PtSiZr in P42/mmc, no. 131 / DFT-PBEsol / density of states within about 0.4 eV of the Fermi level: 0.637 states/eV per atom / energy relative to the F-43m order: 446.4 meV/atom
NTi in P63/mmc, no. 194 / DFT-PBE / density of states within about 0.4 eV of the Fermi level: 0.451 states/eV per atom
NbO8TiV2 in Pm, no. 6, +2% isotropic strain within the (010) plane / DFT-PBEsol / density of states within about 0.4 eV of the Fermi level: 0.387 states/eV per atom / spin polarisation near the Fermi level: 80.16 % / largest spin moment on one atom: 1.312 μB / energy relative to the unstrained cell: 8.385 meV/atom / mean in-plane stress, positive in tension: 4.137 GPa
In3Cu5O4 in Cm / DFT-PBEsol (remark: doubtful) / density of states within about 0.4 eV of the Fermi level: 0.211 states/eV per atom
Sn2S3Se in P-3m1 / optB86b-vdW / density of states within about 0.4 eV of the Fermi level: 0.239 states/eV per atom
AsGa2N in P3m1, no. 156 / DFT-PBE / density of states within about 0.4 eV of the Fermi level: 0.114 states/eV per atom
MoO9S2 in P4/mmm, no. 123 / PBEsol+U / density of states within about 0.4 eV of the Fermi level: 0.341 states/eV per atom
Pb7Pt4Sb in R3, no. 146 / DFT-PBEsol / density of states within about 0.4 eV of the Fermi level: 0.495 states/eV per atom